Simulation summary

Fe3Te4 (C2/m) was studied in PET-OMat-S (machine-learned potential) (remark: not the ground state; without LO-TO splitting), where its highest Γ-point phonon frequency equals 250 1/cm.
Within LDA, rhombohedral Sb4S3 (#166) ((0001) plane strained biaxially by +1%) is found to have a volume per atom of 25.1 Å³/atom.
GaAl4N5 (Imm2) was studied in PBEsol, where its volume per atom equals 10.7 Å³/atom.
Within LDA, tetragonal Ti2Ag2CoCuAl2 (#115) (at the lattice parameters of Ti2Rh2CoCuAl2) is found to have a DOS within ~0.2 eV of E_F of 0.553 states/eV per atom.
Within r2SCAN, TaAg5Zn4 (P4/mmm) is found to have a lattice constant a of 2.876 Å, a lattice parameter c of 19.21 Å, a D_calc of 10.26 g/cm^3 and an average nearest-neighbor distance ⟨d_NN⟩ of 2.767 Å.
Within PBEsol, orthorhombic BaYAgSe3 (#63) is found to have an E_f of -1.57 eV/atom.
Within PBEsol, monoclinic IrGa2 (#12) is found to have a calculated band gap E_g of 0.00 eV.
Within BEEF-vdW, Fe2Pd7 (Fmmm) (spins ferromagnetic) is found to have a net magnetization of 0.95 Bohr magnetons per atom.
tetragonal Ta8In (#139) was studied in r²SCAN+SOC, where its volume per atom equals 18.4 Å³/atom.
BeZrIrAl (P-43m) was studied in PBEsol, where its reflectivity R(λ = 589 nm) equals 46.01 %, its index of refraction at 589 nm equals 4.418, its imaginary part of the refractive index at 589 nm equals 1.837, its index of refraction at 193 nm equals 1.738 and its imaginary part of the refractive index at 193 nm equals 2.733.
Within MACE-MPA-0 (machine-learned potential), tetragonal La2Pd2Tl (#127) (at a pressure of 1.5 GPa) is found to have a volume per atom of 24.9 Å³/atom.
Within r2SCAN, tetragonal ScAg3 (#129) is found to have a calculated band gap E_g of 0.00 eV.